First-principles data

| Formula | Space group | Method | Formation energy from the elements [eV atom⁻¹] |
|---|---|---|---|
| Rh$_{2}$Ga$_{2}$Ge | P-3m1 | DFT (r2SCAN) | -0.51 |